Simulation summary

YBi3O2S4 [Cm, #8] / SevenNet-0 (machine-learned potential) (remark: doubtful: the cell and its end members may not have kept one structure) / mixing energy relative to Bi2OS2 and Y2OS2 in the Ibam structure 11.51 meV atom⁻¹